Computed values

rhombohedral In₆AlP₄As₃ in R3m, uniaxial strain ε = +0.5% along [0001]
functional: GFN1-xTB (tight binding)
strain energy Es: 0.163 meV/atom
uniaxial stress (tension positive): 0.396 GPa